Simulation summary

At the PET-OMAD-S (machine-learned potential) level, B2 AlSc (+4.5% biaxial strain in the (111) plane) (remark: without LO-TO splitting) shows a maximum zone-center phonon frequency (no LO-TO splitting) of 291 cm-1.
At the revPBE level, monoclinic Al3GaB2As6 (space group Cm) (-1.5% biaxial strain in the (001) plane) shows an average electron effective mass of 0.22 m₀.